DFT results

When Se-doped β-Ga2O3 (C2/m, 4.17% of Ga sites substituted, 1.6×10²¹ cm⁻³) (periodic array of neutral dopants, site beside 4 O, at the undoped r2SCAN lattice, site symmetry m, no spin-orbit coupling) is calculated with DFT-r2SCAN (remark: not checked against measurements; another form is close in energy, and other methods may prefer it), the Se character of the CBM is 2.5 % and the exchange splitting of the conduction band minimum (minority minus majority spin) is 0.022 eV.